{"compound": "solid In2(C4H7O3)2(Me)4 (C4H7O3 has SMILES COC(=O)C(C)[O-])", "system": "molecular crystal, space group P21", "method": "rev-vdW-DF2", "mean In–O bond distance [angstrom]": 2.234, "mean In–C bond distance [angstrom]": 2.162, "min. intermol. O-H dist. [angstrom]": 2.43, "min. intermol. C-H dist. [angstrom]": 2.73, "shortest intermolecular d(H···H) [angstrom]": 2.21, "min. intermol. In-C dist. [angstrom]": 4.00}